DFT results

| Compound | Space group | Case | Functional | Result |
|---|---|---|---|---|
| Ba2Zn2As2O | P63/mmc | neutral O vacancy, O-rich | r²SCAN | E_f (unrelaxed) 4.63 eV; change in total magnetization 0.0 μB |
| Ni3Si | Pm-3m | neutral vacant silicon site, Si-rich | r²SCAN | E_f (unrelaxed) 3.57 eV |
| Fe2Pd7 | Fmmm | neutral Pd vacancy, site 4a at 0 0 0, Pd-rich | r²SCAN | E_f (unrelaxed) 1.49 eV; change in total magnetization -0.3 μB |
| wurtzite-derived Zn2PN3 | - | neutral vacant phosphorus site, P-rich | r²SCAN | E_f (unrelaxed) 12.50 eV; change in total magnetization 1 μB |
| CeB2C2 | P4/mbm | neutral vacant carbon site, C-rich | r²SCAN | E_f (unrelaxed) 4.00 eV; change in total magnetization 0.0 μB |
| NiCu3 | I4/mmm | neutral vacant nickel site, Ni-rich | r²SCAN | E_f (unrelaxed) 0.94 eV; change in total magnetization 0.0 μB |
| Sc3Cu2Al | P4/mmm | neutral vacant scandium site, site 2g at 0 0 0.32, Sc-rich | r²SCAN | E_f (unrelaxed) 2.57 eV; change in total magnetization 0.0 μB |
| AgPS3 | C2/m | neutral P vacancy, P-rich | r²SCAN | E_f (unrelaxed) 5.92 eV; change in total magnetization 1 μB |
| BaNi2Al9 | P6/mmm | neutral vacant nickel site, Ni-rich | r²SCAN | E_f (unrelaxed) 2.43 eV; change in total magnetization 0.0 μB |
| LaOS | Cmce | neutral vacant lanthanum site, La-rich | r²SCAN | E_f (unrelaxed) 11.34 eV |
| Mn4GaGeC2 | P-6m2 | neutral vacant carbon site, C-rich | r²SCAN | E_f (unrelaxed) 0.49 eV; change in total magnetization 3.5 μB |
| Sr3Sc(BO3)3 | R-3 | neutral B vacancy, B-rich | r²SCAN | E_f (unrelaxed) 10.78 eV; change in total magnetization 1 μB |